Calculated properties

AlGaInN3 [No. 4] by PET-OMat-S (machine-learned potential) => E_f -0.64 eV atom⁻¹
Zn2NCl(010) slab [No. 33], 10.9 Å film by PBEsol => average nearest-neighbour interatomic distance 1.974 Å, extent of the slab's atomic coordinates along the surface normal 9.551 Å, smallest interatomic separation 1.810 Å
monoclinic gallium oxide(100) slab, 18.2 Å film by HSE06@PBE => ionization potential (IP) 8.40 eV
NiPtGe(100) slab [No. 59], 4.2 Å film by PBE => work function Φ 4.84 eV
sodium iron arsenide [No. 129], W_{Na}, 1 in 8 by SevenNet-l3i5 (machine-learned potential) => substitutional energy 1.55 eV
CoFeB(110) slab [No. 69], 7.2 Å film by PBE => net spin moment 1.07 μ_B/atom
ordered Sc0.5Al0.5N, (110) film, about 8 Å thick ({100} on the underlying cubic axes), with Y for the outermost Sc by LDA => electron affinity χ 1.94 eV
γ-Ge3N4 [Fd-3m], C substituting for N, 12.5% C by PBE => cell parameter a 8.366 Å, mean distance between the dopant and its 4 nearest neighbours 2.009 Å, change in average atomic volume 1.962 %